Simulation summary

RbKGe$_{2}$Cl$_{6}$ (P2$_{1}$/c, No. 14) | r2SCAN+rVV10 | ΔH$_{f}$: -1.55 eV atom⁻¹